{"compound": "FeSrN₂", "space_group": "No. 14", "method": "PBEsol", "density of states within about 0.4 eV of the Fermi energy [states/eV per atom]": 0.587, "arithmetic mean of the Voigt and Reuss shear moduli [GPa]": 30.80, "isotropic Young's modulus in the Voigt–Reuss–Hill (VRH) scheme [GPa]": 84.08, "polycrystalline Poisson's ratio ν (Hill average)": 0.365, "polycrystalline longitudinal sound velocity [km s⁻¹]": 5.322, "speed of sound (shear waves, polycrystal) [km s⁻¹]": 2.454}
{"compound": "CrMo₂NbC₂", "space_group": "No. 156", "method": "TASK", "remark": "doubtful: the average over energy may be far from the value at the Fermi level itself, and can even change the other way", "density of states within about 0.4 eV of the Fermi energy [states/eV per atom]": 0.529}
{"compound": "Ga₂ZnMn", "space_group": "No. 123", "system": "Cu on the Zn site, substituted fraction x = 1/8", "method": "r2SCAN", "density of states within about 0.4 eV of the Fermi energy [states/eV per atom]": 0.250, "total magnetic moment per cell [μB]": 0.000, "largest single-site spin moment (m_max) [μB]": 3.665}
{"compound": "TaPt2Se5Te", "space_group": "Cm", "method": "SG4", "density of states within about 0.4 eV of the Fermi energy [states/eV per atom]": 0.313}
{"compound": "Al₆Cu₂Mo", "space_group": "No. 164", "method": "LDA", "density of states within about 0.4 eV of the Fermi energy [states/eV per atom]": 0.429}
{"compound": "MoWGeSi₃", "space_group": "No. 123", "system": "Ta on the W site (next to 2 Ge and 8 Si), substituted fraction x = 1/8", "method": "PBEsol", "density of states within about 0.4 eV of the Fermi energy [states/eV per atom]": 0.186}
{"compound": "RuCu3Al4", "space_group": "P4/mmm", "system": "In substituting for Al, 1 in 16", "method": "rev-vdW-DF2", "density of states within about 0.4 eV of the Fermi energy [states/eV per atom]": 0.342}
{"compound": "TiHfN", "space_group": "No. 156", "system": "neutral Ti interstitial, 27-atom supercell", "method": "r2SCAN", "density of states within about 0.4 eV of the Fermi energy [states/eV per atom]": 0.469}
{"compound": "AlNiRh₂", "space_group": "No. 123", "system": "Si on the Al site, substituted fraction x = 1/8", "method": "PBEsol", "remark": "doubtful: the average over energy may be far from the value at the Fermi level itself, and can even change the other way", "density of states within about 0.4 eV of the Fermi energy [states/eV per atom]": 0.993}
{"compound": "Zn₂Ca₂SiGe", "space_group": "No. 187", "system": "neutral vacant Ca site, 24-atom supercell", "method": "PBEsol", "density of states within about 0.4 eV of the Fermi energy [states/eV per atom]": 0.381}
{"compound": "rutile-type tungsten(IV) oxide", "method": "vdW-DF-C09", "density of states within about 0.4 eV of the Fermi energy [states/eV per atom]": 0.312}
{"compound": "Ir₅Ti", "space_group": "No. 65", "system": "neutral vacant Ir site (site 3 of 3), 36-atom supercell", "method": "MS-B86bl", "density of states within about 0.4 eV of the Fermi energy [states/eV per atom]": 0.820}
{"compound": "Ir₂Lu₂O₇", "space_group": "No. 227", "system": "N on the O site (next to 4 Lu), substituted fraction x = 1/28", "method": "r2SCAN", "density of states within about 0.4 eV of the Fermi energy [states/eV per atom]": 0.435}
{"compound": "Sn₄Cu₃MgCa₂", "space_group": "No. 21", "system": "Li on the Ca site, substituted fraction x = 1/6", "method": "r2SCAN", "density of states within about 0.4 eV of the Fermi energy [states/eV per atom]": 0.363}
{"compound": "Y5Ge6", "space_group": "Cmmm", "system": "Ga substituting for Ge (9-fold site), 8.33% Ga", "method": "r2SCAN+D3(BJ)-ATM", "remark": "doubtful: the cells may differ in a second way, such as a distortion that only some of them made, so their differences needn't come from the stated change", "density of states within about 0.4 eV of the Fermi energy [states/eV per atom]": 0.401}
{"compound": "Ti₆C₅F", "space_group": "No. 12", "method": "HSE06", "density of states within about 0.4 eV of the Fermi energy [states/eV per atom]": 0.248}